According to r2SCAN, intermetallic MgMnPd₆ in P4/mmm, tetragonal has a mean atoms-in-molecules (AIM) basin volume for Mg of 5.4 Å^3, a mean atoms-in-molecules (AIM) basin volume for Mn of 10.8 Å^3 and a mean atoms-in-molecules (AIM) basin volume for Pd of 17.3 Å^3.
According to r²SCAN+rVV10, strontium palladium bromide (Sr₂PdBr) in P2₁/m, monoclinic has a mean atoms-in-molecules (AIM) basin volume for Sr of 21.9 Å^3, a mean atoms-in-molecules (AIM) basin volume for Pd of 37.3 Å^3 and a mean atoms-in-molecules (AIM) basin volume for Br of 40.2 Å^3.
According to r2SCAN, barium nickel phosphide (BaNi₂P₄) in I4/mmm, tetragonal has a mean atoms-in-molecules (AIM) basin volume for Ba of 23.9 Å^3, a mean atoms-in-molecules (AIM) basin volume for Ni of 13.3 Å^3 and a mean atoms-in-molecules (AIM) basin volume for P of 18.1 Å^3.
At the r2SCAN level, intermetallic Sc₂FeGa₃ in P6₃/mmc, hexagonal shows a mean atoms-in-molecules (AIM) basin volume for Sc of 12.1 Å^3, a mean atoms-in-molecules (AIM) basin volume for Fe of 16.7 Å^3 and a mean atoms-in-molecules (AIM) basin volume for Ga of 19.4 Å^3.
According to r2SCAN, CsLiPbF6 in P312 has a mean atoms-in-molecules (AIM) basin volume for Cs of 37.3 Å^3, a mean atoms-in-molecules (AIM) basin volume for Li of 3.0 Å^3, a mean atoms-in-molecules (AIM) basin volume for Pb of 13.3 Å^3 and a mean atoms-in-molecules (AIM) basin volume for F of 17.2 Å^3.
At the r2SCAN level, zirconium gallium silicide (ZrGaSi) in Cmcm, orthorhombic shows a mean atoms-in-molecules (AIM) basin volume for Zr of 14.4 Å^3, a mean atoms-in-molecules (AIM) basin volume for Ga of 18.5 Å^3 and a mean atoms-in-molecules (AIM) basin volume for Si of 19.4 Å^3.
According to r²SCAN+rVV10, Y₈Te₄SeS₃ in R-3m, rhombohedral has a mean atoms-in-molecules (AIM) basin volume for Y of 16.4 Å^3, a mean atoms-in-molecules (AIM) basin volume for Te of 39.2 Å^3, a mean atoms-in-molecules (AIM) basin volume for Se of 30.8 Å^3 and a mean atoms-in-molecules (AIM) basin volume for S of 27.9 Å^3.
At the r2SCAN level, intermetallic La₂Ir₃Al₅ in Ibam, orthorhombic shows a mean atoms-in-molecules (AIM) basin volume for La of 21.0 Å^3, a mean atoms-in-molecules (AIM) basin volume for Ir of 34.0 Å^3 and a mean atoms-in-molecules (AIM) basin volume for Al of 9.4 Å^3.
At the r2SCAN level, silver tin antimonide (Ag₄SnSb) in P4mm, tetragonal shows a mean atoms-in-molecules (AIM) basin volume for Ag of 18.8 Å^3, a mean atoms-in-molecules (AIM) basin volume for Sn of 23.7 Å^3 and a mean atoms-in-molecules (AIM) basin volume for Sb of 25.9 Å^3.
According to r²SCAN+U, WP4O12 in C2/m has a mean atoms-in-molecules (AIM) basin volume for W of 11.4 Å^3, a mean atoms-in-molecules (AIM) basin volume for P of 3.0 Å^3 and a mean atoms-in-molecules (AIM) basin volume for O of 16.9 Å^3.
According to r2SCAN, indium titanium sulfide (In₂Ti₃S₆) in P-1, triclinic has a mean atoms-in-molecules (AIM) basin volume for In of 30.7 Å^3, a mean atoms-in-molecules (AIM) basin volume for Ti of 9.2 Å^3 and a mean atoms-in-molecules (AIM) basin volume for S of 26.0 Å^3.
At the r2SCAN level, ordered Hf₀.₅Ti₁.₅Mn in P4/mmm, tetragonal shows a mean atoms-in-molecules (AIM) basin volume for Hf of 23.1 Å^3, a mean atoms-in-molecules (AIM) basin volume for Ti of 12.6 Å^3 and a mean atoms-in-molecules (AIM) basin volume for Mn of 18.5 Å^3.
According to r²SCAN+rVV10, intermetallic KMgBi in P4/nmm, tetragonal has a mean atoms-in-molecules (AIM) basin volume for K of 24.6 Å^3, a mean atoms-in-molecules (AIM) basin volume for Mg of 8.5 Å^3 and a mean atoms-in-molecules (AIM) basin volume for Bi of 66.0 Å^3.
According to r²SCAN+U, Li3CrF6 in C2/c has a mean atoms-in-molecules (AIM) basin volume for Li of 3.0 Å^3, a mean atoms-in-molecules (AIM) basin volume for Cr of 7.4 Å^3 and a mean atoms-in-molecules (AIM) basin volume for F of 14.1 Å^3.
According to r2SCAN, Ba₄GaCN₅ in P2₁/c, monoclinic has a mean atoms-in-molecules (AIM) basin volume for Ba of 25.6 Å^3, a mean atoms-in-molecules (AIM) basin volume for Ga of 13.6 Å^3, a mean atoms-in-molecules (AIM) basin volume for C of 6.8 Å^3 and a mean atoms-in-molecules (AIM) basin volume for N of 18.8 Å^3.
At the r2SCAN level, intermetallic CaPd₄AlSn₂ in R-3m, rhombohedral shows a mean atoms-in-molecules (AIM) basin volume for Ca of 14.0 Å^3, a mean atoms-in-molecules (AIM) basin volume for Pd of 21.7 Å^3, a mean atoms-in-molecules (AIM) basin volume for Al of 6.9 Å^3 and a mean atoms-in-molecules (AIM) basin volume for Sn of 21.1 Å^3.
According to r2SCAN, USi3 in Pm-3m has a mean atoms-in-molecules (AIM) basin volume for U of 18.0 Å^3 and a mean atoms-in-molecules (AIM) basin volume for Si of 15.7 Å^3.
At the r2SCAN level, copper cobalt telluride (Cu₃Co₃Te₈) in R-3m, rhombohedral shows a mean atoms-in-molecules (AIM) basin volume for Cu of 15.7 Å^3, a mean atoms-in-molecules (AIM) basin volume for Co of 12.0 Å^3 and a mean atoms-in-molecules (AIM) basin volume for Te of 28.8 Å^3.
At the r2SCAN level, AmB2O4Cl in P-1 shows a mean atoms-in-molecules (AIM) basin volume for Am of 17.6 Å^3, a mean atoms-in-molecules (AIM) basin volume for B of 1.5 Å^3, a mean atoms-in-molecules (AIM) basin volume for O of 13.7 Å^3 and a mean atoms-in-molecules (AIM) basin volume for Cl of 27.9 Å^3.
According to r2SCAN, Ba6Mg7F26 in Immm has a mean atoms-in-molecules (AIM) basin volume for Ba of 22.8 Å^3, a mean atoms-in-molecules (AIM) basin volume for Mg of 4.4 Å^3 and a mean atoms-in-molecules (AIM) basin volume for F of 14.0 Å^3.
At the r2SCAN level, intermetallic NiCu₃ in Imm2, orthorhombic shows a mean atoms-in-molecules (AIM) basin volume for Ni of 11.4 Å^3 and a mean atoms-in-molecules (AIM) basin volume for Cu of 11.1 Å^3.
At the r²SCAN+rVV10 level, C₂₂H₃₄O₄ in P-1, triclinic shows a mean atoms-in-molecules (AIM) basin volume for C of 8.3 Å^3, a mean atoms-in-molecules (AIM) basin volume for H of 6.4 Å^3 and a mean atoms-in-molecules (AIM) basin volume for O of 13.7 Å^3.
According to r2SCAN, ZrNb2Al in P4/mmm has a mean atoms-in-molecules (AIM) basin volume for Zr of 15.8 Å^3, a mean atoms-in-molecules (AIM) basin volume for Nb of 20.0 Å^3 and a mean atoms-in-molecules (AIM) basin volume for Al of 18.7 Å^3.
According to r2SCAN, RbTiIO6 in P312 has a mean atoms-in-molecules (AIM) basin volume for Rb of 27.1 Å^3, a mean atoms-in-molecules (AIM) basin volume for Ti of 7.0 Å^3, a mean atoms-in-molecules (AIM) basin volume for I of 8.6 Å^3 and a mean atoms-in-molecules (AIM) basin volume for O of 16.0 Å^3.
According to r²SCAN+rVV10, C₁₇H₁₆ClCuN₃O₂ in P2₁, monoclinic has a mean atoms-in-molecules (AIM) basin volume for N of 11.8 Å^3, a mean atoms-in-molecules (AIM) basin volume for H of 5.9 Å^3, a mean atoms-in-molecules (AIM) basin volume for Cu of 10.9 Å^3, a mean atoms-in-molecules (AIM) basin volume for C of 9.7 Å^3, a mean atoms-in-molecules (AIM) basin volume for O of 15.6 Å^3 and a mean atoms-in-molecules (AIM) basin volume for Cl of 35.2 Å^3.
At the r2SCAN level, intermetallic Mg₂Au₈Ga in Immm, orthorhombic shows a mean atoms-in-molecules (AIM) basin volume for Mg of 5.6 Å^3, a mean atoms-in-molecules (AIM) basin volume for Au of 21.5 Å^3 and a mean atoms-in-molecules (AIM) basin volume for Ga of 11.4 Å^3.
According to r2SCAN, intermetallic Y₃PtGa₃ in C2/m, monoclinic has a mean atoms-in-molecules (AIM) basin volume for Y of 16.9 Å^3, a mean atoms-in-molecules (AIM) basin volume for Pt of 27.9 Å^3 and a mean atoms-in-molecules (AIM) basin volume for Ga of 25.3 Å^3.
At the r2SCAN level, intermetallic Sr₃Mg₂Au₃In in Amm2, orthorhombic shows a mean atoms-in-molecules (AIM) basin volume for Sr of 20.0 Å^3, a mean atoms-in-molecules (AIM) basin volume for Mg of 10.7 Å^3, a mean atoms-in-molecules (AIM) basin volume for Au of 41.7 Å^3 and a mean atoms-in-molecules (AIM) basin volume for In of 30.9 Å^3.
According to r2SCAN, Sc3Ni2CuAl3 in P-62m has a mean atoms-in-molecules (AIM) basin volume for Sc of 11.0 Å^3, a mean atoms-in-molecules (AIM) basin volume for Ni of 22.4 Å^3, a mean atoms-in-molecules (AIM) basin volume for Cu of 24.6 Å^3 and a mean atoms-in-molecules (AIM) basin volume for Al of 13.7 Å^3.
According to r2SCAN, intermetallic Mn₁₃Ga₉ in C2/m, monoclinic has a mean atoms-in-molecules (AIM) basin volume for Mn of 13.1 Å^3 and a mean atoms-in-molecules (AIM) basin volume for Ga of 17.2 Å^3.
At the r2SCAN level, CsHSi₂O₅ in Pnma, orthorhombic shows a mean atoms-in-molecules (AIM) basin volume for Cs of 38.0 Å^3, a mean atoms-in-molecules (AIM) basin volume for H of 1.1 Å^3, a mean atoms-in-molecules (AIM) basin volume for Si of 2.8 Å^3 and a mean atoms-in-molecules (AIM) basin volume for O of 18.5 Å^3.
At the r2SCAN level, intermetallic ZrAuZn₁₁ in C2/m, monoclinic shows a mean atoms-in-molecules (AIM) basin volume for Zr of 16.7 Å^3, a mean atoms-in-molecules (AIM) basin volume for Au of 20.7 Å^3 and a mean atoms-in-molecules (AIM) basin volume for Zn of 14.3 Å^3.